| compound | system | functional | remark | result |
|---|---|---|---|---|
| gaseous Mo(OMe)3⁺ | singlet, cation of: trimethoxomolybdenum | ωB97X-D3(BJ) | a ground state's spin is unsure | r(Mo-O) (center to ligand) 1.765 Å; O–Mo–O valence angle 120 degrees |
| gaseous Mo(OH)2⁻ | quartet, anion of: dihydroxomolybdenum | ωB97X-D3(BJ) | - | r(Mo-O) (center to ligand) 1.958 Å; O–Mo–O valence angle 150 degrees |
| gaseous Mo(dmae)2⁺ | quartet, cation of: bis(2-dimethylaminoethoxo)molybdenum | ωB97X-D3(BJ) | - | r(Mo-O) (center to ligand) 1.897 Å; r(Mo-N) (center to ligand) 2.217 Å; N–Mo–N valence angle 173 degrees; narrowest N–Mo–O angle 81 degrees; max. bond angle N-Mo-O 96 degrees; O–Mo–O valence angle 140 degrees |
| gaseous MoO2(NEtMe)⁻ | singlet, anion of: (ethylmethylamido)dioxomolybdenum | ωB97X-D3(BJ) | - | r(Mo-O) (center to ligand) 1.721 Å; Mo–N separation 1.973 Å; narrowest N–Mo–O angle 118 degrees; max. bond angle N-Mo-O 122 degrees; O–Mo–O valence angle 120 degrees |
| gaseous MoO2S | name: dioxosulfidomolybdenum | ωB97X-D3(BJ) | - | r(Mo-O) (center to ligand) 1.679 Å; Mo–S separation 2.121 Å; O–Mo–O valence angle 111 degrees; narrowest O–Mo–S angle 111 degrees; max. bond angle O-Mo-S 112 degrees |
| gaseous MoO(NMe2)4 | - | PBE0-D3(BJ) | - | Mo-O bond distance, center to ligand 1.684 Å; d_min(Mo-N), central atom to ligand 1.960 Å; r_max(Mo–N), central atom to ligand 2.020 Å; intrinsic atomic orbital partial charge on the central molybdenum 1.58 e; Bader charge of the central Mo atom 2.49 e |
| gaseous MoO2Cl(NEtMe) | name: chloro(ethylmethylamido)dioxomolybdenum | ωB97X-D3(BJ) | - | r(Mo-O) (center to ligand) 1.677 Å; Mo–Cl separation 2.280 Å; Mo–N separation 1.891 Å; ∠Cl–Mo–N 108 degrees; narrowest Cl–Mo–O angle 110 degrees; max. bond angle Cl-Mo-O 111 degrees |
| gaseous MoO2Cl(NEt2)⁻ | doublet, anion of: chloro(diethylamido)dioxomolybdenum | ωB97X-D3(BJ) | - | r(Mo-O) (center to ligand) 1.715 Å; Mo–Cl separation 2.384 Å; Mo–N separation 1.982 Å; ∠Cl–Mo–N 96 degrees; narrowest Cl–Mo–O angle 113 degrees; max. bond angle Cl-Mo-O 114 degrees |
| gas-phase reaction MoO2Br2 + Si(OH)(NH2)3 → MoO2(OSi(NH2)3)Br + HBr | second reactant: a molecular model of a silanol on nitride; surface modeled: silicon nitride | ωB97X-D3(BJ) | the new group bends back onto the metal, which a surface may not allow | newly formed Mo–O bond distance in product 1 1.89 Å; Mayer bond order of the new Mo-O bond in the first product 0.86; partial atomic charge (Hirshfeld) on Mo in product 1 0.89 e |
| transition state of the gas-phase oxygen transfer MoOCl3 + CO → MoCl3 + CO2 | doublet pathway | ωB97X-D3(BJ) | - | bond-breaking Mo···O distance 1.80 Å; MBO(Mo–O) for the breaking bond 1.32; length of the forming C–O bond 1.60 Å; Mayer bond order of the developing carbon–oxygen bond 0.50 |
| gaseous MoO2MeCl | name: chloro(methyl)dioxomolybdenum | ωB97X-D3(BJ) | - | r(Mo-O) (center to ligand) 1.664 Å; Mo–C separation 2.091 Å; Mo–Cl separation 2.254 Å; ∠C–Mo–Cl 109 degrees; ∠C–Mo–O 106 degrees; ∠Cl–Mo–O 113 degrees |
| the gas-phase silylation MoO2(acac)2 + SiH4 → MoO2(SiH3)(acac) + Hacac | Hacac: acetylacetone (enol), acac: acetylacetonate | ωB97X-D3(BJ) | - | length of the reacting Mo–O bond in the first reactant 2.00 Å; Mayer bond order (MBO) of the reactive Mo–O bond in the first reactant 0.95; atomic charge of Mo in the first reactant from Hirshfeld population analysis 0.93 e; reacting H-Si bond distance in reactant 2 1.48 Å; H–Si Mayer bond order in the second reactant (reacting bond) 0.96 |
| gaseous MoOF2 | name: difluorooxomolybdenum | ωB97X-D3(BJ) | - | Mo–O separation 1.648 Å; r(Mo-F) (center to ligand) 1.878 Å; F–Mo–F valence angle 116 degrees; ∠F–Mo–O 122 degrees |
| post-reaction complex in the gas-phase reaction of MoO₂Br₂ with Si(OSiH₃)₃ to give MoOBr₂ and Si(O)(OSiH₃)₃ | doublet; second reactant: a molecular model of an E′ centre, which is a threefold Si with an unpaired electron; surface modeled: silica | ωB97X-D3(BJ) | - | Mo–O separation for the bond that undergoes scission in the reaction 1.95 Å; MBO(Mo–O) for the bond broken during the reaction 0.76; Si-O bond distance (bond that forms during the reaction) 1.62 Å; silicon-oxygen bond order from Mayer analysis for the bond that the reaction forms 1.28 |